Calculated properties

| crystal | system | method | remark | energy of mixing from BiBr3 and InBr3 as such sheets [meV/atom] |
|---|---|---|---|---|
| InBiBr$_{6}$ | two-dimensional structure | HSEsol | doubtful: it includes the strain energy of another functional's geometry | 2.151 |